When FrCrTe2 (R-3m) (on the lattice of FrCrSe2) is calculated with r2SCAN, the total magnetic moment per atom is 0.75 Bohr magnetons per atom. When Y2CoIr2Ni (C2/m) is calculated with PBEsol, the mean atomic volume is 16.0 Å³/atom.